Computed values

| Crystal | Case | Functional | Remark | Bader charge of O (ground state) [e] | Bader charge of O (with the core hole, counting its charge) [e] | Adsorbate's gain of Bader electrons with the core hole (which overstates the charge transfer) |
|---|---|---|---|---|---|---|
| amorphous InGaZnO4 with a surface OH density of 6.9 nm⁻² | O atom (in C6H15O3Si; bonded to C and Si) of the adsorbed product of the step O-H* + Si(OEt)4 → O-Si(OEt)3* + EtOH, θ = 0.86 nm⁻² | r²SCAN on r²SCAN+rVV10 geometries | one small patch, and a learned potential made the glass; the surface is metastable, as it has a lower form; the product may have lower forms | -1.39 | -0.77 | 0.10 |